First-principles data

formula & case & theory & remark & energy of the initial state with respect to a lone neutral passivated site and a free H2S molecule [eV] & transition-state energy relative to the isolated neutral passivated site and gas-phase H2S [eV] & product-state energy referenced to the isolated neutral passivated defect and gaseous H2S [eV] \\
\hline
Si dangling bond (three O back bonds) near the SiO2/Si(001) interface (model 2) & 2.6 Å into the amorphous SiO2 from interface 1, total charge 0, reaction: Si-H + H2S → Si-SH + H2 & RPBE & one path at one site in one model; not checked against measurements & 0.72 & 3.34 & 1.19 \\